Simulation summary

Compound, Space group, System, Method, Remark, Result, observed
In3GaAs2Sb2, Amm2, -, CAM-B3LYP, doubtful, computed maximum gap around the Fermi energy 1.760 eV; computed gap between the highest occupied and lowest unoccupied levels 1.760 eV, -
ScZr4N5, I4/m, -, TASK, -, mean density of states in a window of roughly ±0.2 eV centred on EF 0.256 states/eV per atom, -
Cu2FeSiSe4, Fmm2, "neutral Se vacancy (site 1 of 2), 32-atom cell", vdW-DF-cx, -, net spin magnetic moment per cell 0.007 Bohr magnetons; highest spin magnetic moment among all atomic sites 3.286 Bohr magnetons, -
Al7P6As, Imm2, "Mg substituting for Al (site 1 of 4), 1 in 14", LDA, "doubtful: the moment doesn't fit the electron count, so bands are partly filled on this k-mesh", computed maximum gap around the Fermi energy 1.094 eV; computed gap between the highest occupied and lowest unoccupied levels 0.000 eV, -
HfTiCrSi2, Cmmm, -, HSE06, doubtful: the cell and its end members may not have kept one structure, enthalpy of mixing ΔH_mix from the P4/mbm end members Hf2CrSi2 and Ti2CrSi2 10.42 meV atom⁻¹, -
ZnTe, R-3m, "sheet, 3 layers", mTASK, -, electron affinity 3.42 eV, ZnTe (F-43m): electron affinity = 3.5 eV (approximate value)
In2GaAlAs4, Pm, "O substituting for As (next to 1 Ga and 3 In), 1 in 16", r2SCAN+D3(BJ)-ATM, -, computed maximum gap around the Fermi energy 0.228 eV; computed gap between the highest occupied and lowest unoccupied levels 0.000 eV, -
Pb7SnS6Se2, P-1, "Bi substituting for Pb (next to 5 S and 1 Se), 1 in 14", LDA, doubtful: it includes the strain energy of another functional's geometry, substitutional energy 0.79 eV, -
PdCo2Ta4Se12, -, "neutral Se-site vacancy (site 6 of 6) in a sheet, 38-atom cell", HSE06, -, computed gap between the highest occupied and lowest unoccupied levels 0.037 eV, -
Lu2ScCuO6, P-1, -, r2SCAN, -, enthalpy of mixing ΔH_mix from the P-1 end members Lu3CuO6 and Sc3CuO6 -8.633 meV atom⁻¹, -
Fe4CoNi11, C2/m, "neutral Ni-on-Fe antisite (next to 1 Co and 11 Ni), 48-atom cell", PBEsol, -, mean radial displacement of the defect's first coordination shell (positive outward) 0.001 angstrom; max. displacement of host atoms 0.012 angstrom, -
SnB2O3F2, P31m, -, r2SCAN+rVV10, -, electron band mass 1.10 m_0, -
Ca2PtGe3, P6/mmm, "Ba substituting for Ca (next to 8 Ge and 4 Pt), 1 in 8", r2SCAN+SOC, doubtful: it includes the strain energy of another functional's geometry, substitutional energy 0.45 eV, -
Mg4Bi3, I-43d, -, PBEsol, -, bulk modulus K 46 GPa, -
In3Sn, I4/mmm, "(100) surface plane, 9.4 Å film", HISS, doubtful: it includes the strain energy of another functional's geometry, γ_surf 0.44 J m⁻², -
Cs2Fe4Sb3P, Amm2, -, TM, -, computed Eg 0.00 eV, -
PtPdNi2Si2, P4mm, -, vdW-DF-C09, -, volume 12.7 Å³/atom, -
HoCoGe2, Cmcm, "(001) surface plane, 4.1 Å film", PBEsol, -, total magnetic moment per atom 0.88 μB/atom, -
KSO4, P-1, -, MACE-MPA-0 (machine-learned potential), doubtful: it relaxed to a cell whose proportions differ from the given one's by over 8%, bulk modulus K 15 GPa, -
Zr4CN, I4_1md, -, PET-OMat-S (machine-learned potential), -, GH 84.68 GPa; Young's modulus E in the Hill approximation 216.2 GPa; elastic constant C11 275.8 GPa; elastic constant C12 95.28 GPa; elastic constant C13 104.2 GPa; elastic constant C33 295.8 GPa, -
CsVSe2, C2/c, "(100) surface plane, 10.5 Å film", r2SCAN, -, total magnetic moment per atom 0.50 μB/atom, -
CuInS2, R3m, "(11-20) surface, 7.8 Å film", N12-SX, -, electron affinity 3.98 eV, "CuInS2 (chalcopyrite, I-42d): electron affinity = 4.04 eV"
ZrCuSiP, P4/nmm, "Zn substituting for Cu, 1 in 8", r2SCAN, -, unit-cell edge length a 3.580 angstrom; cell parameter along the c axis 9.562 angstrom; mean dopant–neighbour distance over the 8 closest atoms 2.492 angstrom; change in cell volume per atom 0.716 %, -
GaAl3As3Sb, P3m1, -, PBEsol, -, elastic constant C44 28.00 GPa; VRH Poisson's ratio 0.271; empirical Vickers hardness estimate 5.321 GPa; longitudinal sound velocity vl (polycrystalline) 5.136 km s⁻¹; shear sound speed (polycrystalline) 2.881 km s⁻¹; Debye temperature (elastic) 329.5 K, -